Simulation summary

Cd2SiGeP4 [I-4] by HSE06 hybrid DFT -> bulk modulus 79 GPa
ZrMnGe [I4/mmm] by DFT (PBEsol) -> bulk modulus 156 GPa
VP4 [C2/m] by MACE-MPA-0 (machine-learned potential) -> bulk modulus 110 GPa
VFeMo6B8 [Cm] by PET-OMat-S (machine-learned potential) -> bulk modulus 286 GPa
V4Mo2MnFe [Pmm2] by PET-OMat-S (machine-learned potential) -> bulk modulus 210 GPa
Ti8Pd2CoCu [C2/m] by MACE-MPA-0 (machine-learned potential) -> bulk modulus 149 GPa
CoAl2TeO8 [Cmmm] by PET-OMat-S (machine-learned potential) -> bulk modulus 187 GPa
ZrNb2VN4 [Pmm2] by PET-OMAD-S (machine-learned potential) -> bulk modulus 283 GPa
Hf3ZnO [Cmcm] by MACE-MPA-0 (machine-learned potential) -> bulk modulus 163 GPa
ordered ZnSiP0.5Sb1.5 [C2] by PET-MAD-S 1.6+D3(BJ) (machine-learned potential) -> bulk modulus 62 GPa
ordered Sn0.25Ge0.75S0.25Se0.75 [Pm] by SevenNet-l3i5 (machine-learned potential) (remark: doubtful: the cell is unstable against strain in DFT) -> bulk modulus 32 GPa
CoPdNi [P3m1] by MACE-MPA-0 (machine-learned potential) -> bulk modulus 182 GPa
Ca2MgHf9N3 [P-3m1] by SevenNet-0 (machine-learned potential) -> bulk modulus 155 GPa
Ti5Co4Al [P4/mmm] by MACE-MPA-0 (machine-learned potential) -> bulk modulus 153 GPa
MgRuNiAl [F-43m] by SevenNet-l3i5 (machine-learned potential) -> bulk modulus 148 GPa
PtNiCu2 [I-4m2] by DFT (PBEsol) -> bulk modulus 213 GPa
VIrRhCo [P2/m] by DFT (PBEsol) -> bulk modulus 304 GPa
Nb8Co [I4/mmm] by r2SCAN meta-GGA -> bulk modulus 184 GPa
PdNiIn2 [Fm-3m] by DFT (PBEsol) -> bulk modulus 138 GPa
NbMo3 [Fm-3m] by DFT (PBEsol) -> bulk modulus 256 GPa
Cs2MnI6 [Fm-3m] by PET-OMat-S (machine-learned potential) -> bulk modulus 6 GPa
NbTi2SiC4 [P3m1] by PET-OMAD-S (machine-learned potential) -> bulk modulus 176 GPa
Hf4O2N3 [Cm] by MACE-MPA-0 (machine-learned potential) -> bulk modulus 162 GPa
Ti3Sn5O16 [C2] by rigid-ion Morse (force field) -> bulk modulus 212 GPa